First-principles data

r²SCAN predicts that Ru migration by the vacancy mechanism in WC (P-6m2) (on C's site, paired with a vacancy of C, rich limits set by the pure elements or spontaneous vacancies, ignoring other compounds) (remark: this method missed its lab check; an upper bound; diffusion in real samples may be far faster) has an activation energy for diffusion including vacancy formation in the tungsten-rich limit of 4.77 eV and an activation energy for diffusion including vacancy formation in the carbon-rich limit of 5.23 eV. harmonic transition-state theory on RPBE//rev-vdW-DF2 gives the reaction cyclo[C(CH2CH3)(SiH2)CHCHCHCH]* → (EtCp)* + SiH2* on Ni/Si-terminated NiSi(111) (remark: a lower path, on which other bonds change too, may exist) a log10(k_1/s⁻¹), forward step, T = 200 °C of 6.6, a log10(k_1/s⁻¹), forward step, T = 300 °C of 8.0, a log10(k_1/s⁻¹), forward step, T = 400 °C of 9.0 and a log10 of the reverse rate constant in s⁻¹ at 300 °C, per site at unit coverages of -0.3.